Calculated properties

formula	space group	system	theory	remark	result
GaSe₂	#1	temp. 600 K	r²SCAN+rVV10	-	Λ_median of heat-carrying phonons 16 nm; v_median of heat-carrying phonons 1.9 km/s; median τph (heat carriers) 7.7 ps
In2SnO5	Cmcm	at 600 K	DFT (r2SCAN)	-	lattice thermal conductivity κL 4.1 W/(m·K); lattice thermal conductivity κ_pure of isotopically pure material 4.1 W/(m·K); lattice thermal conductivity at a crystallite size of 100 nm 3.1 W/(m·K); lattice thermal diffusivity 1.5 mm²/s; constant-volume volumetric heat capacity ρc_v 2.73 MJ/(m³ K); heat-capacity-weighted relative anharmonic linewidth (% of phonon frequency) 6.1
PrBS₃	#33	temp. 600 K	DFT (r2SCAN)	-	lattice thermal conductivity κL 0.84 W/(m·K); lattice thermal conductivity κ_pure of isotopically pure material 0.85 W/(m·K); lattice thermal conductivity at a crystallite size of 100 nm 0.73 W/(m·K); lattice thermal diffusivity 0.45 mm²/s; constant-volume volumetric heat capacity ρc_v 1.87 MJ/(m³ K); heat-capacity-weighted relative anharmonic linewidth (% of phonon frequency) 5.5
AgCsCl₂	#63	-	r²SCAN+rVV10	-	constant-volume specific heat capacity at 298 K 0.312 kJ/(kg K)
CdZnS2	I-42d	-	DFT (r2SCAN)	-	atomic volume 22.3 Å^3/atom
Ta2NiRuSn2	I-42d	-	r²SCAN + spin-orbit coupling	The undoped crystal's own electrons and holes change the coefficient by 10 μV/K or more up to 10¹⁹ per cm³ at 600 K and up to 10²⁰ at 900 K, and the second set's often at heavier doping and lower temperature too. Those values, of which some even have their sign reversed, hang on the gap, and on giving electrons and holes the same relaxation time. HSE06 gives these bands a gap of 0.64 eV	Seebeck coefficient at zero doping and T = 300 K 24 uV/K; Seebeck coefficient at zero doping and T = 600 K -39 uV/K; Seebeck coefficient at zero doping and T = 900 K -85 uV/K
CuYSi	#194	-	DFT (r2SCAN)	-	free-carrier plasma frequency 2.8 eV; root mean square electron velocity on the Fermi surface 0.35 ×10⁶ m/s; logarithmic average phonon frequency ω_log 17 meV; Allen–Dynes root-mean-square phonon frequency ω2 22 meV; product λ⟨ω²⟩ of electron-phonon coupling strength and mean-square phonon energy 150 meV²; energy below which phonons contribute 50% of the EPC constant λ 17 meV
LaAuS2	Pnnm	-	hybrid DFT (HSE06)	-	clamped-ion dielectric permittivity ε(∞) 6.41; RI 2.53; optical birefringence 0.211; normal-incidence reflectivity from ε∞ 0.188; optical polarizability 15.5 Å³ per formula unit
ZnNa₂Si₂O₆	#43	electrons in the conduction band	HSE06 + spin-orbit coupling	-	thermoelectric power (TEP) at room temperature with doping of 1e+18 per cubic centimetre -397 uV/K; thermoelectric power (TEP) at room temperature with doping of 1e+19 per cubic centimetre -207 uV/K; thermoelectric power (TEP) at room temperature with doping of 1e+20 per cubic centimetre -65 uV/K
K₂SiP₂	#72	-	r²SCAN + spin-orbit coupling	-	900 K conductivity-to-relaxation-time ratio (undoped) 0.00081 ×10¹⁸ per Ω m s
V5Ge3B	P63/mcm	-	DFT (r2SCAN)	-	root-mean-square displacement of vanadium along the c axis at 298 K 0.060 Å; rms thermal displacement of V atoms normal to the c axis at 298 K 0.059 Å; root-mean-square displacement of germanium along the c axis at 298 K 0.065 Å; rms thermal displacement of Ge atoms normal to the c axis at 298 K 0.057 Å; root-mean-square displacement of boron along the c axis at 298 K 0.091 Å; rms thermal displacement of B atoms normal to the c axis at 298 K 0.067 Å
AgIn3P2Te2	P-4m2	holes	HSE06 + spin-orbit coupling	-	(S²σ/τ)_max at room temperature 23 ×10¹⁰ W/(m K² s); (S²σ/τ)_max at T = 600 K 45 ×10¹⁰ W/(m K² s); (S²σ/τ)_max at T = 900 K 61 ×10¹⁰ W/(m K² s)